Computed values

HSE predicts that La on Zr's site next to Ta on Zr's site in monoclinic ZrO2 (space group P21/c) (charge -1, spin 1/2, about C1 symmetry, nucleus: O with 1 Ta at 2.14 Å and 3 Zr at 2.17 to 2.26 Å, 2.14 Å from the atom with the most spin) has a principal component of A(¹⁷O) with the smallest absolute value of 4.06 MHz, a ¹⁷O principal hyperfine coupling constant (middle by magnitude) of 5.15 MHz, a largest-magnitude principal value of the ¹⁷O hyperfine tensor of -5.46 MHz and a core-polarisation term of the isotropic ¹⁷O HFCC of 1.31 MHz.

HSE gives a vanadium-for-hafnium substitution in monoclinic HfO2 (space group P2_1/c) (charge 0, spin 1/2, about C1 symmetry, nucleus: O with 1 V at 2.08 Å and 3 Hf at 2.15 to 2.25 Å, 2.08 Å from the atom with the most spin) a principal component of A(¹⁷O) with the smallest absolute value of -0.81 MHz, a ¹⁷O principal hyperfine coupling constant (middle by magnitude) of 2.56 MHz, a largest-magnitude principal value of the ¹⁷O hyperfine tensor of 7.04 MHz and a core-polarisation term of the isotropic ¹⁷O HFCC of -1.60 MHz.

HSE predicts that the point defect Rh_Al in α-Al2O3 (space group R-3c) (charge +1, spin 1/2, about C1 symmetry, nucleus: O with 3 Al at 1.86 to 2.01 Å and 1 Rh at 1.95 Å, 1.95 Å from the atom with the most spin) has a principal component of A(¹⁷O) with the smallest absolute value of 3.11 MHz, a ¹⁷O principal hyperfine coupling constant (middle by magnitude) of 5.40 MHz, a largest-magnitude principal value of the ¹⁷O hyperfine tensor of -28.7 MHz and a core-polarisation term of the isotropic ¹⁷O HFCC of 7.39 MHz.

HSE predicts that a Zr_Si-Zr_Si pair in α-quartz SiO2 (space group P3_221) (charge -1, spin 1/2, about C1 symmetry, nucleus: O with 2 Zr at 1.93 to 1.98 Å, 1.98 Å from the atom with the most spin) (remark: a lower, rearranged state exists) has a principal component of A(¹⁷O) with the smallest absolute value of 8.66 MHz, a ¹⁷O principal hyperfine coupling constant (middle by magnitude) of 9.80 MHz, a largest-magnitude principal value of the ¹⁷O hyperfine tensor of -20.3 MHz and a core-polarisation term of the isotropic ¹⁷O HFCC of 4.70 MHz.

HSE predicts that a N_O-Sr_Hf pair in ordered Hf0.5Zr0.5O2 (space group Pc) (polar orthorhombic phase, Hf and Zr in alternate (001) planes, charge +2, spin 1/2, on the O site with 2 Hf and 1 Zr at a mean 2.11 Å, about C1 symmetry, nucleus: O with 1 N at 1.32 Å, 1 Hf at 2.17 Å, 1 Zr at 2.44 Å and 1 Sr at 2.49 Å, 1.32 Å from the atom with the most spin) has a principal component of A(¹⁷O) with the smallest absolute value of 13.9 MHz, a ¹⁷O principal hyperfine coupling constant (middle by magnitude) of 16.3 MHz, a largest-magnitude principal value of the ¹⁷O hyperfine tensor of -82.6 MHz and a core-polarisation term of the isotropic ¹⁷O HFCC of 25.0 MHz.

HSE gives a F_O-Si_Ge pair in alpha-quartz GeO2 (charge 0, spin 1/2, about C1 symmetry, nucleus: O with 2 Ge at 1.74 to 1.77 Å, 1.77 Å from the atom with the most spin) (remark: this charge is never the stable one) a principal component of A(¹⁷O) with the smallest absolute value of -64.5 MHz, a ¹⁷O principal hyperfine coupling constant (middle by magnitude) of -65.3 MHz, a largest-magnitude principal value of the ¹⁷O hyperfine tensor of -123 MHz and a core-polarisation term of the isotropic ¹⁷O HFCC of 14.8 MHz.

HSE predicts that La on Zr's site next to a vacancy of O in ZrSiO4 (space group I41/amd) (charge +2, spin 1/2, about C1 symmetry, nucleus: O with 1 Si at 1.60 Å, 1 Zr at 2.15 Å and 1 La at 2.44 Å, 2.43 Å from the atom with the most spin) (remark: the defect's images may have set the spin's place) has a principal component of A(¹⁷O) with the smallest absolute value of 10.2 MHz, a ¹⁷O principal hyperfine coupling constant (middle by magnitude) of 10.5 MHz, a largest-magnitude principal value of the ¹⁷O hyperfine tensor of -37.0 MHz and a core-polarisation term of the isotropic ¹⁷O HFCC of 13.2 MHz.

HSE predicts that a N_O-V_O pair in hexagonal La2O3 (space group P-3m1) (charge 0, spin 1/2, on the O site with 6 La at a mean 2.73 Å and the O site with 4 La at a mean 2.39 Å, about Cs symmetry, nucleus: O with 4 La at 2.30 to 2.45 Å, 2.3 Å from the atom with the most spin) has a principal component of A(¹⁷O) with the smallest absolute value of -3.96 MHz, a ¹⁷O principal hyperfine coupling constant (middle by magnitude) of -4.01 MHz, a largest-magnitude principal value of the ¹⁷O hyperfine tensor of -6.13 MHz and a core-polarisation term of the isotropic ¹⁷O HFCC of 0.44 MHz.